DFT results

Task: estimate the r2SCAN result for Ga3Al3As5Sb in P3m1, No. 156 ((0001)-plane biaxial strain: -1%).
Answer: calculated band-gap energy 0.36 eV

Task: estimate the PBEsol result for Ti5MoIr6 in Pm, No. 6 ((010) biaxial strain, ε∥ = +1.5%, ε⊥ = 0).
Answer: mean nearest-neighbor separation 2.623 Å, minimum distance from Mo to its nearest neighbors 2.623 Å and maximum distance from Mo to its first-shell neighbors 3.081 Å

Task: estimate the PBE result for CuZnO2 in P3m1, No. 156.
Answer: density 5.552 g/cm3, mean nearest-neighbor separation 1.965 Å, cell parameter a 3.229 Å, c 5.330 Å and average Cu-site bond length (4 nearest neighbors) 1.983 Å

Q: What does PBEsol give for Li3SbS4 in I-43m, No. 217?
A: The calculated band-gap energy is 1.67 eV.

Q: What does PBE give for stishovite (SiO2) in P42/mnm, No. 136 (remark: doubtful)?
A: The ΔE relative to P3121 is 185.7 meV atom⁻¹.

Q: What does PBE give for ordered KTa0.5Nb0.5O3 in P4/mmm, No. 123 (remark: doubtful)?
A: The directionally averaged hole effective mass (harmonic mean) is 1.818 mₑ.

Task: estimate the PBE result for CoPd2Ni3 in Amm2, No. 38 ((001) biaxial strain, ε∥ = -3.6%, ε⊥ = 0).
Answer: magnetic moment per atom 0.72 μ_B/atom

Task: estimate the PBE result for ordered Sn0.75Ge0.25 in C2/m, No. 12 (uniaxially strained by -1.5% along [100]).
Answer: calculated band-gap energy 0.00 eV

Q: What does MACE-MPA-0+D3(BJ) (machine-learned potential) give for In5As4Sb in R3m?
A: The ΔEf is -0.14 eV/atom.

Q: What does r2SCAN give for a sheet of ZrPtSe2Te2?
A: The cell parameter a is 3.866 Å, the b is 6.469 Å, the mean nearest-neighbor separation is 2.621 Å and the thickness excluding van der Waals radii is 3.418 Å.

Q: What does PBE give for SnSiO4 in F-43m?
A: The conduction-band effective mass is 0.47 mₑ.

Q: What does SevenNet-0 (machine-learned potential) give for LiZn in Pm-3m, No. 221?
A: The ΔEf is -0.17 eV/atom.

Task: estimate the LDA result for SrNbO2Se in P4/mmm, No. 123 (under an applied pressure of 10 GPa) (remark: doubtful).
Answer: D(E) averaged from about 0.2 eV below to about 0.2 eV above EF 0.270 states/eV per atom

Task: estimate the rev-vdW-DF2 result for PbSi2C2Sn in P3m1, No. 156 (uniaxially strained by -1.2% along [0001]).
Answer: average transverse strain 0.052 %

Task: estimate the PBE+D4 result for ordered ZnSe0.5S0.5 in P3m1, No. 156 (P3m1 chemical order, 38% hetero-pairs) (remark: doubtful: it includes the strain energy of another functional's geometry).
Answer: ΔEf -0.82 eV/atom

Q: What does PET-OMAD-S+D3(BJ) (machine-learned potential) give for ordered W0.25Mo0.75S1.5Te0.5 in Imm2, No. 44?
A: The Hill shear modulus is 46.10 GPa, the aggregate Young's modulus Y (VRH) is 114.1 GPa and the polycrystalline Poisson's ratio ν (Hill average) is 0.238.

Task: estimate the PBE result for PbNbO3 in Pm-3m, No. 221.
Answer: cell parameter a 4.076 Å, density 8.537 g/cm3 and mean nearest-neighbor separation 2.207 Å

Task: estimate the PBEsol result for a sheet of GeBiSbTe4 (remark: doubtful).
Answer: electron affinity χ 4.28 eV

Q: What does LDA+U give for SrCo3O4 in Pm-3m, No. 221?
A: The highest spin moment of any atom is 2.533 μB.

Q: What does PBE+D3(BJ) give for Al3PAs2 in P3m1, No. 156?
A: The elastic tensor component C13 is 40.91 GPa, the elastic tensor component C33 is 152.4 GPa, the elastic tensor component C44 is 37.21 GPa, the polycrystalline Poisson's ratio ν (Hill average) is 0.270, the HV (empirical estimate) is 6.402 GPa and the longitudinal sound speed in the polycrystalline material is 6.385 km/s.

Task: estimate the SevenNet-0 (machine-learned potential) result for ordered In0.25Ga0.75As in Amm2, No. 38 ((001)-plane biaxial strain: +1.5%).
Answer: wavenumber of the lowest-lying optical phonon at the Brillouin zone centre (negative if imaginary) 53.23 cm-1

Q: What does PBE give for Au7Ag3Sn2Bi3 in P3m1, No. 156 (under an applied pressure of 4.5 GPa)?
A: The calculated band-gap energy is 0.00 eV.

Q: What does revPBE give for Ba2AlTaO6 in P4/mmm, No. 123?
A: The calculated band-gap energy is 0.90 eV.

Q: What does HSE06@PBE give for a sheet of GeBi2Te4?
A: The electron affinity χ is 3.94 eV.

Task: estimate the PET-OMat-S (machine-learned potential) result for C15 ScAl2 ((001) biaxial strain, ε∥ = +4.5%, ε⊥ = 0).
Answer: elastic strain energy 45.44 meV atom⁻¹ and avg. in-plane stress (+ = tension) 7.997 GPa

Q: What does PBE give for CaGa4O7 in C2/c, No. 15 (uniaxially strained by -2% along [001])?
A: The elastic strain energy is 2.615 meV atom⁻¹ and the uniaxial stress σ (positive in tension) is -2.776 GPa.

Q: What does PBE give for PbMgSSe in R3m, No. 160?
A: The bulk modulus B0 is 37 GPa.

Task: estimate the PBEsol result for In3AlO6 in R3 (-2.4% biaxial strain in the (0001) plane).
Answer: wavenumber of the lowest-lying optical phonon at the Brillouin zone centre (negative if imaginary) 134.3 cm-1

Experimentally, HgS (cinnabar, P3121) has a longitudinal speed of sound of 2.4 km/s and a transverse speed of sound of 1.27 km/s. Experimentally, HgS (phase not stated) has a Debye temperature of 152 K (calorimetric, extrapolated to 0 K).
Q: What does PBE give for wurtzite HgS in P63mc (remark: doubtful)?
A: The elastic tensor component C44 is 12.87 GPa, the polycrystalline Poisson's ratio ν (Hill average) is 0.363, the longitudinal sound speed in the polycrystalline material is 3.131 km/s, the transverse sound velocity vt of the polycrystalline aggregate is 1.452 km/s and the elastic-constant Debye temperature TD is 162.2 K.

Task: estimate the r2SCAN result for LiMoSe2 in R-3m.
Answer: average volume per atom 17.9 Å3/atom

Task: estimate the r2SCAN result for Al5N4As in I-4, No. 82 (remark: without LO-TO splitting).
Answer: highest phonon wavenumber at q = 0 (without LO–TO splitting) 674 cm-1

Task: estimate the GFN1-xTB (tight binding) result for WMoSe4 in Pmmn (+0.5% uniaxial strain along [010]).
Answer: wavenumber of the lowest-lying optical phonon at the Brillouin zone centre (negative if imaginary) 19.85 cm-1